monoclinic hafnium oxide, Re-on-Hf substitution, total magnetic moment 3 μB for q = -2 and 2 μB for q = -3, metastable configuration at q = -3 / r²SCAN (remark: one charge is never the lowest (negative U); the spin is unsure; one charge would lose its carrier to a band; such energies were too low in their lab check) / E_opt (vertical), electron photoionization to the conduction band from charge -3: 0.85 eV
monoclinic gallium oxide, Tc-on-Ga substitution, Ga site with O coordination number 6 and average bond distance 2.00 Å, supercell moment 3 μB for charge +1, 2 μB for charge 0 / HSE06 (remark: such energies were too low in their lab check) / E_opt (vertical), electron photoionization to the conduction band from charge 0: 1.51 eV